DFT results

Calculations on YLuLa6O2 [No. 51] (2/2 SL) with DFT (r2SCAN) yield a calculated band gap of 0.00 eV.
Calculations on LaCmBr6 [No. 174] with MVS yield a highest spin magnetic moment among all atomic sites of 6.585 Bohr magnetons.